Simulation summary

NdNaS$_{2}$ (#166) by r2SCAN+rVV10 (remark: 4f moments left out) -> magnetic moment 0.0 μB per atom
Ga$_{2}$AuTi(212) slab (#123) by DFT-r2SCAN -> workfunction 4.4 eV
AgBa$_{4}$LiNa$_{2}$Te$_{4}$F$_{4}$ (#16) by r2SCAN+rVV10 -> G 21 GPa, E 53 GPa
Ba2Ca2Cu3O8 (I4/mmm) by DFT-r2SCAN -> D$_{calc}$ 5.64 g/cc, decomposition energy (negative if stable) 69 meV atom⁻¹, atomisation energy per atom 4.81 eV per atom, electronic DOS g(E$_{F}$) 0.20 per eV per atom
ReTi$_{3}$O (#63) by DFT-r2SCAN -> ΔE$_{f}$ -1.3 eV per atom
VLi$_{2}$F$_{6}$ (#12) by r2SCAN+rVV10 -> bulk modulus B$_{0}$ 44 GPa
MgZr4O9 (I-4), (121) surface by DFT-r2SCAN -> surface energy 1.2 J m-2
Sn$_{3}$Ga$_{4}$Hf$_{10}$N (#157), no spin by DFT-r2SCAN -> ΔE$_{f}$ -0.6 eV per atom